First-principles data

[DD-RSH-CAM] gallium aluminum phosphide Ga3AlP4 (P-43m, #215), substitutional Sr on the Ga site, alloy with an ordered atomic arrangement (remark: this method missed its lab check on levels): zero-phonon line for electron capture in charge state 0 = 1.67 eV, lattice relaxation energy for electron capture by the 0 charge state = 0.17 eV, mean energy of the phonons coupled to electron capture by a center of charge 0 = 31 meV, classical ΔE_b for nonradiative electron capture at charge 0 = 3.29 eV, PL peak position for radiative electron capture by the 0 charge state = 1.50 eV, 300 K emission peak width (FWHM) for capture of a CBM electron by the 0 charge state = 0.23 eV
[r²SCAN with HSE06 band edges] gallium aluminum phosphide GaAl3P4 (P-43m, #215), substitutional Si on the P site, alloy with an ordered atomic arrangement (remark: this method missed its lab check on levels): zero-phonon line for electron capture in charge state 0 = 1.57 eV, lattice relaxation energy for electron capture by the 0 charge state = 0.27 eV, mean energy of the phonons coupled to electron capture by a center of charge 0 = 43 meV, lower limit on the Huang–Rhys factor for electron capture by a center of charge 0 = 6.2, classical ΔE_b for nonradiative electron capture at charge 0 = 1.55 eV, 300 K emission peak width (FWHM) for capture of a CBM electron by the 0 charge state = 0.31 eV
[r²SCAN with HSE06 band edges] zircon (ZrSiO4), Ta interstitial (remark: a lower state may be missing; an unsure finite-size correction): zero-phonon line for electron capture in charge state +4 = 3.62 eV, lattice relaxation energy for electron capture by the +4 charge state = 0.84 eV, mean energy of the phonons coupled to electron capture by a center of charge +4 = 84 meV, lower limit on the Huang–Rhys factor for electron capture by a center of charge +4 = 10.0, classical ΔE_b for nonradiative electron capture at charge +4 = 2.32 eV, 300 K emission peak width (FWHM) for capture of a CBM electron by the +4 charge state = 0.65 eV
[HSE] magnesium zinc oxide MgZnO2 (Pmc2_1, #26), substitutional Au on the Mg site, alloy with an ordered atomic arrangement: ZPL (h⁺ capture at q = -1) = 2.07 eV, structural relaxation energy after a defect of charge -1 captures a hole = 0.84 eV, avg. phonon energy (h⁺ capture at q = -1) = 45 meV, lower bound on the HR factor for hole capture at charge -1 = 18.5, classical activation energy for non-radiative capture of a hole by the defect with charge -1 = 0.45 eV, peak emission energy E_em for hole capture at charge -1 (if radiative) = 1.23 eV
[HSE] rhombohedral LaAlO3 (R-3c, #167), Pd interstitial (remark: a lower state may be missing; this method missed its lab check on levels): zero-phonon line for electron capture in charge state +2 = 2.75 eV, lattice relaxation energy for electron capture by the +2 charge state = 1.41 eV, mean energy of the phonons coupled to electron capture by a center of charge +2 = 82 meV, lower limit on the Huang–Rhys factor for electron capture by a center of charge +2 = 17.3, classical ΔE_b for nonradiative electron capture at charge +2 = 0.32 eV, PL peak position for radiative electron capture by the +2 charge state = 1.33 eV
[r²SCAN with HSE06 band edges] hafnium zirconium oxide HfZrO4 (P2_1, #4), substitutional Rh on the Zr site, alloy with an ordered atomic arrangement: ZPL (h⁺ capture at q = -2) = 3.60 eV, structural relaxation energy after a defect of charge -2 captures a hole = 1.30 eV, avg. phonon energy (h⁺ capture at q = -2) = 48 meV, lower bound on the HR factor for hole capture at charge -2 = 26.9, classical activation energy for non-radiative capture of a hole by the defect with charge -2 = 1.02 eV, emission linewidth at 300 K for hole capture by the -2 charge state = 0.69 eV
[HSE] InAl3P4 (P-43m), interstitial Mo, an ordered alloy (remark: a lower state may be missing; this method missed its lab check on levels): ZPL (h⁺ capture at q = 0) = 1.27 eV, structural relaxation energy after a defect of charge 0 captures a hole = 0.17 eV, avg. phonon energy (h⁺ capture at q = 0) = 42 meV, lower bound on the HR factor for hole capture at charge 0 = 4.2, classical activation energy for non-radiative capture of a hole by the defect with charge 0 = 1.72 eV, peak emission energy E_em for hole capture at charge 0 (if radiative) = 1.09 eV
[HSE] gallium aluminum antimonide GaAlSb2 (P-4m2, #115), substitutional Cr on the Ga site, alloy with an ordered atomic arrangement (remark: this method missed its lab check on levels): zero-phonon line for electron capture in charge state 0 = 0.73 eV, lattice relaxation energy for electron capture by the 0 charge state = 0.15 eV, mean energy of the phonons coupled to electron capture by a center of charge 0 = 20 meV, lower limit on the Huang–Rhys factor for electron capture by a center of charge 0 = 7.9, classical ΔE_b for nonradiative electron capture at charge 0 = 0.54 eV, PL peak position for radiative electron capture by the 0 charge state = 0.58 eV